Simulation summary

ZrIr (space group Cmcm, No. 63), r2SCAN cell and atomic positions, with b > c > a by LAK -> mean Fermi velocity 6.52 ×10⁵ m/s
Zr5CSb3 (space group P63/mcm, No. 193), crystal structure from r2SCAN by LAK -> mean Fermi velocity 2.51 ×10⁵ m/s
Zr5ZnSn3 (space group P63/mcm), r2SCAN structure by DFT (PBEsol) -> mean Fermi velocity 3.21 ×10⁵ m/s
SrPdCd2 (space group Cmcm, No. 63), r2SCAN cell and atomic positions, with b > c > a by HSE06 hybrid DFT -> mean Fermi velocity 7.55 ×10⁵ m/s
shandite-type Pd3Tl2S2, crystal structure from r2SCAN by r2SCAN+SOC -> mean Fermi velocity 3.97 ×10⁵ m/s
Li2CuSn (space group F-43m, No. 216), crystal structure from r2SCAN by r2SCAN meta-GGA -> mean Fermi velocity 10.6 ×10⁵ m/s
Mo3NiB3 (space group Cmcm, No. 63), r2SCAN-relaxed structure, a < b < c by r2SCAN meta-GGA -> mean Fermi velocity 4.36 ×10⁵ m/s
AgCd (space group Pm-3m), r2SCAN structure by r2SCAN+SOC (remark: the lattice has imaginary phonons at 295 K in one or more functionals) -> mean Fermi velocity 16.0 ×10⁵ m/s